[r2SCAN+rVV10] CdLiKS2 in C2/m, monoclinic: theoretical bandgap energy = 2.41 eV
[GGA-PBEsol] Ni4RhSc5 in P4/mmm, tetragonal: DOS within ~0.2 eV of EF = 0.598 states/eV per atom
[AM05] Pt3CoSr2Si4 in P-4m2, tetragonal: cell volume per atom = 17.4 Å³ per atom
[LDA] BrI in Cmcm, orthorhombic: theoretical bandgap energy = 1.16 eV
[r2SCAN+D3(BJ)] C4H6N4O3Se2 in P-1, triclinic, P = 2 GPa: cell volume per atom = 10.1 Å³ per atom
[GGA-PBEsol] Sr2Pd4As3Bi in P-4m2, tetragonal: DOS within ~0.2 eV of EF = 0.521 states/eV per atom
[PET-OMAD-S+D3(BJ) (machine-learned potential)] HgBe2Se3 in Cc, monoclinic: isotropic shear modulus μ (Hill approximation) = 34.88 GPa, aggregate Young's modulus Y (VRH) = 89.75 GPa, Hill-averaged Poisson ratio = 0.286, longitudinal sound speed in the polycrystalline material = 4.233 km/s, transverse sound velocity vt of the polycrystalline aggregate = 2.315 km/s, Debye characteristic temperature from elastic data = 286.2 K
[HSE06+D3] C6H17AsN2O5 in P-1, triclinic: unit cell dimension a = 6.855 Å, b = 8.970 Å, unit-cell parameter c = 9.136 Å, crystal density = 1.784 g/cm3, avg. NN distance rNN = 1.128 Å
[GGA-PBEsol] MoNa2F6 in P-31m, trigonal, (10-10)-plane biaxial strain: +1.5%, cell clamped out of plane: magnetic moment = 0.22 μB/atom
[r2SCAN+D3(BJ)] InSbSSe2 in P3m1, trigonal: electron effective mass m* = 0.18 m_0
[HSE] CaAuO2 in Cmmm, on the lattice of SrAuO2 (remark: doubtful): theoretical bandgap energy = 0.48 eV
[SevenNet-0 (machine-learned potential)] Mg2HfBiO6 in R3: lowest Γ-point phonon frequency excluding acoustic modes (imaginary reported as negative) = 120.0 cm^-1
[HSE] CO2 in Cmce: theoretical bandgap energy = 8.44 eV
[SevenNet-l3i5 (machine-learned potential)] Ta2Ni3PdAu2 in C222: cell volume per atom = 14.7 Å³ per atom
[HSE] V2NbWC3 in R3m, rhombohedral: theoretical bandgap energy = 0.00 eV
[r²SCAN] BaAl2HfO6 in R-3: isotropic shear modulus μ (Hill approximation) = 56.39 GPa, aggregate Young's modulus Y (VRH) = 145.9 GPa, single-crystal elastic constant C11 = 286.9 GPa, single-crystal elastic constant C12 = 87.17 GPa, single-crystal elastic constant C13 = 38.99 GPa